Simulation summary

| formula | symmetry | method | calculated band gap [eV] | measured |
|---|---|---|---|---|
| MgZnO₂ | F4̄3m, no. 216 | r2SCAN+rVV10 | 2.24 | Mg0.5Zn0.5O (alloy): band gap 4.5 eV (film, metastable solid solution) |
| Rb₂Ge₂O₅ | R32, no. 155 | HSE06 | 4.96 | - |
| Sb₂TeSe₂ | P3m1, no. 156 | rev-vdW-DF2 | 0.44 | - |
| Na₂NiP₂ | Cmcm, no. 63 | HSE06 | 0.98 | - |
| CsLiCl₂ | P4/nmm, no. 129 | HSE06 | 6.64 | - |
| PbSn₂GeS₄ | Pmc2₁, no. 26 | HSE06 | 1.52 | - |
| NaYO2 | P63/mmc | HSE06 | 5.51 | - |
| Tl₄BaI₆ | I4/mmm, no. 139 | r2SCAN+rVV10 | 2.25 | - |